Computed values

## Mo2O3(PO4)2 [P-1], element: Li
r2SCAN+U results
average Li binding energy at interstitial sites: 4.15 eV/atom
V_avg for Li intercalation: 4.15 V
volume increase of the Li-filled structure relative to the unfilled host: 2.5 %
energy above competing phases after full Li insertion: -4 meV/atom
average Li intercalation voltage: 4.15 V

## MgFeF6 [P-1], element: Li
r2SCAN+U results
average Li binding energy at interstitial sites: 6.39 eV/atom
V_avg for Li intercalation: 6.39 V
volume increase of the Li-filled structure relative to the unfilled host: 5.0 %
energy above competing phases after full Li insertion: 30 meV/atom
average Li intercalation voltage: 6.39 V

## LuCu6O8Cl [Fm-3m]
DFT-r2SCAN results
average Li binding energy at interstitial sites: 2.24 eV/atom
volume increase of the Li-filled structure relative to the unfilled host: 5.8 %
V_avg for Li intercalation: 2.24 V
inserted Li per f.u.: 1
energy above competing phases after full Li insertion: 37 meV/atom

## Cr5O12 [Pbcn], element: Li
r2SCAN+U results
average Li binding energy at interstitial sites: 3.07 eV/atom
V_avg for Li intercalation: 3.07 V
volume increase of the Li-filled structure relative to the unfilled host: -0.7 %
inserted Li per f.u.: 0.25
energy above competing phases after full Li insertion: 17 meV/atom

## MgNiCo3O8 [R3m], element: Li
r2SCAN+U results
average Li binding energy at interstitial sites: 4.90 eV/atom
V_avg for Li intercalation: 4.90 V
volume increase of the Li-filled structure relative to the unfilled host: 0.6 %
energy above competing phases after full Li insertion: 2 meV/atom
average Li intercalation voltage: 4.90 V

## CuMnTeO6 [Pnn2], element: Li
r2SCAN+U results
average Li binding energy at interstitial sites: 3.58 eV/atom
V_avg for Li intercalation: 3.58 V
volume increase of the Li-filled structure relative to the unfilled host: 8.3 %
inserted Li per f.u.: 1
energy above competing phases after full Li insertion: 35 meV/atom

## ramsdellite manganese dioxide [Pnma], element: Li
r2SCAN+U results
average Li binding energy at interstitial sites: 3.27 eV/atom
V_avg for Li intercalation: 3.27 V
volume increase of the Li-filled structure relative to the unfilled host: 14.6 %
inserted Li per f.u.: 0.5
energy above competing phases after full Li insertion: 34 meV/atom

## AlCrVO7 [P2_1], element: Li
DFT-r2SCAN results
average Li binding energy at interstitial sites: 3.35 eV/atom
V_avg for Li intercalation: 3.35 V
volume increase of the Li-filled structure relative to the unfilled host: -3.1 %
inserted Li per f.u.: 1
energy above competing phases after full Li insertion: 87 meV/atom

## alpha-vanadia
r2SCAN+rVV10 results
average Li binding energy at interstitial sites: 3.16 eV/atom
volume increase of the Li-filled structure relative to the unfilled host: 9.9 %
V_avg for Li intercalation: 3.16 V
energy above competing phases after full Li insertion: 42 meV/atom
inserted Li per f.u.: 1

## Er2Cr4O15 [P-3], element: Li
r2SCAN+U results
remark: 4f levels left out
average Li binding energy at interstitial sites: 3.11 eV/atom
V_avg for Li intercalation: 3.11 V
volume increase of the Li-filled structure relative to the unfilled host: 8.6 %
energy above competing phases after full Li insertion: 68 meV/atom
average Li intercalation voltage: 3.11 V

## vanadyl arsenate [P4/n], element: Li
r2SCAN+U results
average Li binding energy at interstitial sites: 3.60 eV/atom
V_avg for Li intercalation: 3.60 V
volume increase of the Li-filled structure relative to the unfilled host: 10.0 %
inserted Li per f.u.: 1
energy above competing phases after full Li insertion: 17 meV/atom

## NiInF6 [P312], element: Li
r2SCAN+U results
average Li binding energy at interstitial sites: 6.39 eV/atom
V_avg for Li intercalation: 6.39 V
volume increase of the Li-filled structure relative to the unfilled host: 3.6 %
energy above competing phases after full Li insertion: -6 meV/atom
average Li intercalation voltage: 6.39 V

## AlCrO3(AsO4) [P1], element: Li
DFT-r2SCAN results
average Li binding energy at interstitial sites: 3.87 eV/atom
V_avg for Li intercalation: 3.87 V
volume increase of the Li-filled structure relative to the unfilled host: -2.6 %
inserted Li per f.u.: 1
energy above competing phases after full Li insertion: 49 meV/atom

## ZnCoF6 [R-3], element: Li
r2SCAN+U results
average Li binding energy at interstitial sites: 6.02 eV/atom
V_avg for Li intercalation: 6.02 V
volume increase of the Li-filled structure relative to the unfilled host: 12.7 %
inserted Li per f.u.: 1
energy above competing phases after full Li insertion: 36 meV/atom

## monoclinic gadolinium niobate
DFT-r2SCAN results
average Li binding energy at interstitial sites: 0.19 eV/atom
volume increase of the Li-filled structure relative to the unfilled host: 6.8 %
V_avg for Li intercalation: 0.19 V
inserted Li per f.u.: 1
energy above competing phases after full Li insertion: 159 meV/atom